{"formula": "freestanding (111)-oriented ZrO2 thin film 5 cation layers thick, cut from the ferroelectric orthorhombic Pca2_1 phase", "case": "polar axis along c, under -1.5% biaxial strain, 1 OH⁻ adsorbed on the positive surface and 1 H⁺ on the negative surface per 44 Å² cell", "xc": "r²SCAN+rVV10", "remark": "not checked against measurements", "mean M–(μ_2-O) bond distance on the face with positive bound charge [Å]": 2.04, "average Bader charge of 2-fold coordinated O on the positive polar surface [e]": -1.29, "mean M–(μ_3-O) bond distance on the face with positive bound charge [Å]": 2.16, "average Bader charge of 3-fold coordinated O on the positive polar surface [e]": -1.33, "mean M–(μ_4-O) bond distance on the face with positive bound charge [Å]": 2.18, "average Bader charge of 4-fold coordinated O on the positive polar surface [e]": -1.35}
{"formula": "unsupported (111) thin film of brookite-phase TiO2 with 3 cation layers", "case": "Miller indices referred to a 9.2 × 5.4 × 5.1 Å cell, clean surface", "xc": "r²SCAN+rVV10", "remark": "not checked against measurements", "average bond length of 2-fold coordinated surface O [Å]": 1.82, "mean net Bader charge of surface O coordinated to 2 metal atoms [e]": -1.06, "average bond length of 3-fold coordinated surface O [Å]": 1.97, "mean net Bader charge of surface O coordinated to 3 metal atoms [e]": -1.19}
{"formula": "freestanding (101)-oriented Hf0.5Zr0.5O2 thin film 12 cation layers thick, cut from the ferroelectric orthorhombic Pca2_1 phase", "case": "(1×2) slab polarized along c, alternating planes of hafnium and zirconium, 1 O²⁻ per 74 Å² cell taken from the negative face and placed on the positive face", "xc": "r²SCAN+rVV10", "remark": "not checked against measurements", "mean M–(μ_2-O) bond distance on the face with positive bound charge [Å]": 2.00, "average Bader charge of 2-fold coordinated O on the positive polar surface [e]": -1.26, "mean M–(μ_3-O) bond distance on the face with positive bound charge [Å]": 2.12, "average Bader charge of 3-fold coordinated O on the positive polar surface [e]": -1.32}
{"formula": "a free-standing (001) film of 8 cation layers cut from θ (C2/m) Al2O3", "case": "indexed on a 11.8 × 2.9 × 5.6 Å cell, bare", "xc": "r²SCAN+rVV10", "remark": "not checked against measurements", "average bond length of 2-fold coordinated surface O [Å]": 1.66, "mean net Bader charge of surface O coordinated to 2 metal atoms [e]": -1.61, "average bond length of 3-fold coordinated surface O [Å]": 1.86, "mean net Bader charge of surface O coordinated to 3 metal atoms [e]": -1.66, "average bond length of 4-fold coordinated surface O [Å]": 1.98, "mean net Bader charge of surface O coordinated to 4 metal atoms [e]": -1.68}
{"formula": "free-standing HfO2 slab (parent phase: non-polar orthorhombic Pbcn, orientation: (001), cation layers: 6)", "case": "Miller indices referred to a 4.9 × 5.7 × 5.2 Å cell, clean surface", "xc": "r²SCAN+rVV10", "remark": "not checked against measurements", "average bond length of 2-fold coordinated surface O [Å]": 1.96, "mean net Bader charge of surface O coordinated to 2 metal atoms [e]": -1.26, "average bond length of 3-fold coordinated surface O [Å]": 2.14, "mean net Bader charge of surface O coordinated to 3 metal atoms [e]": -1.36}
{"formula": "freestanding (110)-oriented rutile GeO2 (P42/mnm) film 3 cation layers thick", "case": "clean surface", "xc": "r²SCAN+rVV10", "remark": "not checked against measurements", "average bond length of 2-fold coordinated surface O [Å]": 1.80, "mean net Bader charge of surface O coordinated to 2 metal atoms [e]": -1.22, "average bond length of 3-fold coordinated surface O [Å]": 1.89, "mean net Bader charge of surface O coordinated to 3 metal atoms [e]": -1.25}
{"formula": "freestanding (001)-oriented rutile SnO2 (P42/mnm) film 11 cation layers thick", "case": "clean surface", "xc": "r²SCAN+rVV10", "remark": "not checked against measurements", "average bond length of 2-fold coordinated surface O [Å]": 2.04, "mean net Bader charge of surface O coordinated to 2 metal atoms [e]": -1.17}